SevenNet-0 (machine-learned potential) predicts that KBiSTe (R3m, No. 160) (remark: without LO-TO splitting) has a highest phonon wavenumber at q = 0 (without LO–TO splitting) of 190 cm-1.
r²SCAN gives Ba2PtCuAl4 (Amm2, No. 38) a Debye temperature from elastic constants of 273.9 K.